Simulation summary

β-Si3N4(0001) with 6.0 F and 6.0 NH per nm², Hf atom (in C11H13Hf; bonded to 11 C, and to F of the surface) of reacted HfCp2Me2 (split into C11H13FHf (with F from the slab, with no bond to the surface) and CH3 (on Si)), coverage 0.67 per nm² by r2SCAN+rVV10 (remark: other products may be lower) => shortest bond length Hf-C 2.24 Å, longest bond length Hf-C 2.53 Å, bond length Hf-F (to the surface) 1.96 Å, height above the adsorbate-free surface's top heavy atom 2.7 Å